Computed values

## CaLaFeSbO₆ (P1)
r²SCAN+U results
antiferromagnetic ordering temperature: 23 K
magnetic transition temperature from mean-field theory (MFT): 31 K
Curie–Weiss θ: -39 K
bandwidth of the spin-wave dispersion: 4.8 meV
speed of the fastest magnons: 2.9 km/s
lowest magnon propagation speed: 1.6 km/s

## Cs₃KNa₂Bi₂ (P3m1)
r2SCAN results
r2SCAN Eg w/o SOC: 0.49 eV

## suanite (magnesium pyroborate)
r2SCAN results
average Mg Bader charge: 1.77 e
average B Bader charge: 2.42 e
average O Bader charge: -1.68 e

## LiPuI₃ (P2₁/m)
r²SCAN+rVV10 results
total magnetic moment per atom: 1.20 μB/atom

## TiAgAl₂ (P4/mmm)
r2SCAN results
occupation n_3d per Ti atom: 3.1
centre of gravity of the occupied Ti 3d states with respect to the Fermi energy: -1.44 eV
occupation n_4d per Ag atom: 9.7
centre of gravity of the occupied Ag 4d states with respect to the Fermi energy: -5.72 eV
occupation n_3p per Al atom: 2.4
centre of gravity of the occupied Al 3p states with respect to the Fermi energy: -3.43 eV

## ZrIr₇ (Fm3̄m)
r2SCAN results
Zr-4d N(EF) per eV per Zr atom: 0.21
Ir-5d N(EF) per eV per Ir atom: 0.61

## Ta₃NbGa₂B₂ (P3m1)
r2SCAN results
formation energy per atom: -0.54 eV/atom

## Cs2CeI4Br2 (C2/m)
r²SCAN+rVV10 shifted to the HSE06 gap results
static index of refraction (electronic only): 2.02
high-frequency dielectric constant: 4.08
index of refraction n for 589 nm light: 2.27
birefringence in the long-wavelength limit: 0.091
optical birefringence at 589 nm: 0.248
lowest photon energy with direct absorption coefficient α_dir ≥ 1 μm⁻¹: 2.18 eV